GaAl2Sb3 in I-4m2, -0.5% uniaxial strain along [001] by DFT-PBEsol -> average lateral strain 0.166 %
Ga₄TeSe₂S in R3m, No. 160, -0.75% uniaxial deformation along [11-20] by PBE+D3(BJ) -> average lateral strain 0.179 %
Si₂GeSn in R3m, No. 160, -0.5% uniaxial deformation along [11-20] by DFT-PBE -> average lateral strain 0.110 %
Ta3Nb3Ru2C4 in P-3m1, -2% uniaxial strain along [1-100] by DFT-PBE -> average lateral strain 0.522 %
HfNbCrN₃ in P3m1, No. 156, -1% uniaxial deformation along [0001] by DFT-PBEsol -> average lateral strain 0.292 %
HfTi₂Nb₂N₅ in R3m, No. 160, +2% uniaxial deformation along [0001] by DFT-PBE -> average lateral strain -0.583 %
BaMnPBi in I4/mmm, No. 139, -4.5% uniaxial deformation along [001] by DFT-PBE (remark: not the ground state) -> average lateral strain 1.148 %
Y₂PCl₃ in P4/mmm, No. 123, +1% uniaxial deformation along [110] by DFT-PBEsol -> average lateral strain -0.226 %
HfZr₂TiO₈ in I-42m, No. 121, -0.8% uniaxial deformation along [001] by DFT-PBE -> average lateral strain 0.133 %
Hf3Ti2N5 in R-3m, +2% uniaxial strain along [0001] by DFT-PBE -> average lateral strain -0.553 %
Mg₂Ti₃O₈ in P6₃mc, No. 186, -1.5% uniaxial deformation along [0001] by DFT-PBEsol -> average lateral strain 0.281 %
tetragonal zirconia, -1% uniaxial deformation along [110] by DFT-PBEsol -> average lateral strain 0.218 %
Ga₆AlP₃As₄ in R3m, No. 160, -1.5% uniaxial deformation along [11-20] by DFT-PBEsol -> average lateral strain 0.343 %
Co3PdSi4 in R3, +1.5% uniaxial strain along [0001] by DFT-PBE -> average lateral strain -0.465 %
defect chalcopyrite cadmium indium telluride, +0.8% uniaxial deformation along [001] by DFT-PBEsol -> average lateral strain -0.290 %
MgS (magnesium sulfide) in P6₃mc, No. 186, -1% uniaxial deformation along [1-100] by DFT-PBE -> average lateral strain 0.340 %
CdHgTe₂ in P3m1, No. 156, -2% uniaxial deformation along [11-20] by DFT (r2SCAN) -> average lateral strain 0.659 %
Li7TaO6 in R3, -0.5% uniaxial strain along [0001] by DFT (LDA) -> average lateral strain 0.153 %
tetragonal SrZrO3 in I4/mcm, -3% uniaxial strain along [110] by DFT-PBE -> average lateral strain 0.575 %
InGa₂PAs₂ in P3m1, No. 156, +2% uniaxial deformation along [11-20] by DFT-PBE -> average lateral strain -0.482 %
Pd₅GaAs in P4/mmm, No. 123, -1% uniaxial deformation along [110] by DFT-PBEsol -> average lateral strain 0.313 %
TiSiC₂ in P6₃mc, No. 186, +1.6% uniaxial deformation along [0001] by DFT-PBEsol -> average lateral strain -0.428 %
Mg8S7Se in P3m1, +1% uniaxial strain along [0001] by DFT-PBEsol -> average lateral strain -0.296 %
Lu₃NiGa₅ in P-62m, No. 189, -0.5% uniaxial deformation along [0001] by DFT-PBE -> average lateral strain 0.120 %